Computed values

Calculations on ZnInGaTeSe$_{3}$ in P1 with r2SCAN+rVV10 yield a conduction-band effective mass of 0.17 m_0.